Computed values

At the PBEsol level, chalcopyrite AuInTe$_2$ shows a bulk modulus K of 50 GPa.

According to r2SCAN, AlIn$_3$NP$_3$ [Amm2] has a bulk modulus K of 80 GPa.

According to MACE-MPA-0 (machine-learned potential), Au$_5$Bi$_2$CoGa$_2$ [P3m1] has a bulk modulus K of 65 GPa.

According to SevenNet-l3i5 (machine-learned potential), Co$_3$NiPt$_3$Sn [Amm2] has a bulk modulus K of 206 GPa.

At the EAM (force field) level, CoMo$_5$W$_2$ [Pmmm] shows a bulk modulus K of 268 GPa.

When CO2 (I, Pa-3) is measured, the bulk modulus is 6.1 GPa. At the r2SCAN+D3(BJ) level, CO$_2$ [Pnma] shows a bulk modulus K of 9 GPa.

At the HSE06 level, Ir$_3$NbV$_2$ [P4/mmm] shows a bulk modulus K of 301 GPa.

According to MACE-MPA-0 (machine-learned potential), Al$_4$Ir$_2$Mn [R$\bar{3}$m] has a bulk modulus K of 158 GPa.

At the PET-MAD-S 1.6 (machine-learned potential) level, Al$_6$AsSb$_5$ [Cm] shows a bulk modulus K of 53 GPa.

At the LDA level, Pd7Ag [Fm-3m] shows a bulk modulus K of 220 GPa.

At the SevenNet-l3i5 (machine-learned potential) level, Ca2Ir4LiSi3 [P-4m2] shows a bulk modulus K of 152 GPa.

According to MACE-MPA-0 (machine-learned potential), BiMn$_3$ [Cmcm] has a bulk modulus K of 47 GPa.

At the HSE06 level, PSb$_2$Sc$_4$Te [P4/mmm] shows a bulk modulus K of 79 GPa.

According to PET-OMat-S+D3(BJ) (machine-learned potential), I$_3$Np [P6$_3$/m] (remark: not the ground state) has a bulk modulus K of 28 GPa.

According to r2SCAN, Al$_4$Ge$_2$La$_3$ [C2/m] has a bulk modulus K of 72 GPa.

According to MACE-MPA-0 (machine-learned potential), In$_4$SiTi$_5$ [P4/mmm] has a bulk modulus K of 102 GPa.

According to LDA, BiK$_2$Na [P6$_3$/mmc] has a bulk modulus K of 17 GPa.

At the MACE-MPA-0 (machine-learned potential) level, ordered Rb$_{0.5}$Na$_{2.5}$As [Immm] shows a bulk modulus K of 17 GPa.

At the MACE-MPA-0 (machine-learned potential) level, AsBa$_2$GaSn [P2$_1$/m] shows a bulk modulus K of 23 GPa.

At the Stillinger-Weber (force field) level, Cd4S2SeTe [P3m1] shows a bulk modulus K of 53 GPa.

According to r2SCAN, NbNi$_4$ [I4/m] has a bulk modulus K of 226 GPa.

At the PBEsol level, Ti5WMn4 [P4/mmm] (at 4 GPa) shows a bulk modulus K of 216 GPa.

According to SevenNet-l3i5 (machine-learned potential), AuOSeY [Cmme] has a bulk modulus K of 82 GPa.

At the SevenNet-l3i5 (machine-learned potential) level, NbMoSi3C5 [R3m] shows a bulk modulus K of 200 GPa.

According to PET-OMat-S (machine-learned potential), Cu$_2$FeNi$_9$ [P4/mmm] has a bulk modulus K of 188 GPa.

At the EAM (force field) level, Co4Pd3 [I4/mmm] shows a bulk modulus K of 186 GPa.

At the PET-OMAD-S (machine-learned potential) level, AsB$_5$P$_2$Sb$_2$ [R3m] (R3m ordering, 12% unlike pairs) shows a bulk modulus K of 129 GPa.

According to PET-OMat-S (machine-learned potential), Li3MgRu4Zn4 [Cm] has a bulk modulus K of 112 GPa.

According to r2SCAN, IrV$_7$ [I4/mmm] has a bulk modulus K of 225 GPa.

At the PET-OMat-S (machine-learned potential) level, WNi4 [I4/m] shows a bulk modulus K of 222 GPa.

At the PET-MAD-S 1.6 (machine-learned potential) level, HMgRaSb [P3m1] (keeping the RaMgAsH lattice) shows a bulk modulus K of 51 GPa.

According to PBEsol, CoFe$_4$Rh [F$\bar{4}$3m] has a bulk modulus K of 213 GPa.